Calculated properties

Crystal, Space group, Theory, Result
AgF₆Ra₂, "Cmce, #64", r2SCAN, electron effective mass me* along the b direction 3.1 m₀; me*[001] 3.8 m₀
Cl₆NpSn, "R3̄, #148", r²SCAN+rVV10, ab-plane effective electron mass 5.3 m₀; me*[001] 4.4 m₀